First-principles data

compound  system  functional  remark  ionization energy [eV]
ordered W0.5Mo0.5S2  freestanding sheet  PW91  -  5.86
MoTe4Br  freestanding sheet  PBE  -  5.02
MnI2  freestanding sheet, on the lattice of MgI2  PBE  -  5.48
ordered MoSe0.5Te1.5  freestanding sheet, +0.5% uniaxial strain in its plane, at right angles to a shortest lattice vector  HSE06  doubtful  5.16
InGaTe2  sheet  LAK  doubtful  5.41
TaNbSe2S2I4  sheet, +3% uniaxial strain in its plane, at right angles to a shortest lattice vector, other dimensions held  HSE06@PBE  -  5.40
CdSeMoO6  freestanding sheet, -3% biaxial strain in its plane  LDA  -  8.79
ordered Sn0.5Ge0.5S2  freestanding sheet  PBE  -  6.46
SnPbSSe  freestanding sheet, -0.75% biaxial strain in its plane  PW91  doubtful  4.55
SnBrI  freestanding sheet  HSEsol  doubtful  6.54
BiSbSe2Te  freestanding sheet  HSE03  -  5.83
CrOCl  sheet, +2.4% biaxial strain in its plane  r2SCAN  -  6.57
SnPtSe4  freestanding sheet, +2.25% biaxial strain in its plane  PBEsol  -  5.61
GaSe  freestanding sheet, +2% biaxial strain in its plane  revPBE  -  5.62
ordered As2S0.5Se2.5  freestanding sheet  r2SCAN  -  5.38
ordered Sn0.5Ge0.5Se  freestanding sheet  PBE  doubtful: the k-points may have missed a band edge, or a crossing of bands  4.77
GeSb2S4  sheet  rev-vdW-DF2  doubtful  5.23
PtSnS4  sheet  PBE  -  6.11
ordered Hf0.5Zr0.5S2  freestanding sheet  HSE06  -  6.93
ZnSn2O3  freestanding sheet  r2SCAN+rVV10  -  5.30
TiSSe  freestanding sheet, on the lattice of SnSSe  PBE  -  5.97
ordered W0.5Mo0.5Se1.5Te0.5  freestanding sheet, +1.5% uniaxial strain along a shortest lattice vector  PBEsol  doubtful  5.35
WMo3SSe7  sheet, +2% biaxial strain in its plane  PBE  doubtful  5.48
AlBP2  sheet  RPBE+D3  -  5.20